Crystal; Symmetry; Case; Theory; Remark; Principal ⁹¹Zr hyperfine value (smallest in size) [MHz]; Principal ⁹¹Zr hyperfine value (middle in size) [MHz]; Principal ⁹¹Zr hyperfine value (largest in size) [MHz]
monoclinic ZrO2; P2_1/c, monoclinic; hydrogen–lanthanum complex (H_i–La_Zr), charge -1, spin 1/2, about C1 symmetry, nucleus: Zr with 7 O at 2.14 to 2.23 Å and 1 H at 2.37 Å, with the most spin; HSE06 hybrid DFT; "hardly checked against measurements for such a metal; this charge is never the stable one; much of the isotropic part may be the PAW potential's error; the isotropic part is numerically unsure by about 3 MHz; the orbital term is left out, and may be large; the isotropic part lacks core polarization"; 37.6; 67.7; 82.0